Calculations on InGa3N3Sb [No. 8] (with the lattice vectors of InAl3N3Sb) with r2SCAN+D4+SOC yield a density of states within about 0.2 eV of the Fermi level of 0.346 states/eV per atom.
With HSE06, we obtain for Cu2In4AsPSe4 [C222] a calculated smallest direct gap of 0.643 eV.
With PBEsol+D3(BJ), we obtain for SrAg2Sn3 [No. 191] a volume of 24.4 Å³/atom.
Calculations on BiP [C2/m] (at 0.5 GPa) with mBEEF (remark: doubtful) yield a mean Fermi velocity of 10.75 10⁵ m/s.
With LDA, we obtain for BaPt3Cu2 [No. 191] an elastic constant C33 of 266.5 GPa, an elastic constant C44 of 66.90 GPa, a Poisson's ratio (Hill average) of 0.310, a longitudinal speed of sound in a polycrystal of 4.303 km/s, a transverse speed of sound in a polycrystal of 2.256 km/s and an elastic Debye temperature of 291.4 K.
With r2SCAN+SOC, we obtain for Pb2Ge3C [No. 156] a volume of 24.3 Å³/atom.
With WC, we obtain for Pb2CdSnS4 [No. 99] (under biaxial strain of +0.5% in the (001) plane) an energy relative to the unstrained cell of 0.558 meV/atom and a mean in-plane stress, positive in tension of 0.782 GPa.
With HISS, we obtain for Pu [Fddd] (+3.6% biaxial strain in the (010) plane, other dimensions held) (remark: doubtful: it relaxed to a cell whose proportions differ from the given one's by over 8%) a density of states within about 0.2 eV of the Fermi level of 0.345 states/eV per atom, a mean Fermi velocity of 3.215 10⁵ m/s, an energy relative to the unstrained cell of 89.65 meV/atom and a mean in-plane stress, positive in tension of 21.31 GPa.